r2SCAN+rVV10 run on a-Si3N4 with 4.3 NH2/nm² and 4.3 NH/nm², reaction PH2(tBu) → C4H10P* + H* (by P-H scission, with the H going to the surface's N, opening one of the surface's Si-N bonds; PH2(tBu) = (tert-butyl)phosphine), 1.16 nm² cell (remark: its edge-sharing tetrahedra may be unusually reactive; one patch of a glass that a learned potential made; the slab has a lower form) finished: r(H–N) for the bond formed, product structure = 1.01 Å, r(P–Si) for the bond formed, product structure = 2.33 Å
r2SCAN+rVV10 run on bare TiN(100) slab, reaction Et2S → C4H9S* + H* (by C-H scission, with the H going to the surface's N; Et2S = diethyl sulfide), 1.16 nm² cell finished: r(H–N) for the bond formed, product structure = 1.04 Å
r2SCAN+rVV10 run on bare cubic TaN(100), distorted, reaction BuPO3H2 → O2P(OH)Bu* + H* (by O-H scission, with the H going to the surface's N; BuPO3H2 = butylphosphonic acid), 1.54 nm² cell (remark: a structure isn't fully relaxed; the ideal slab's distortion is peculiar to this cell) finished: r(H–N) for the bond formed, product structure = 1.03 Å